{"formula": "Ru(0001), with a quarter layer of O in hcp hollows (2×2)", "case": "surface Ru atom (bonded to H and 9 Ru, and to Si of the adsorbate; 1.2 Å below the adsorbate-free surface's top heavy atom) beside intact adsorbed SiH2, coverage 0.99 per nm²", "xc": "r2SCAN on r2SCAN+rVV10 geometries", "remark": "a bond of the surface opens", "Ru Bader charge (ground state) [e]": -0.03, "final-state Bader charge of Ru, including the core-hole charge [e]": -0.32}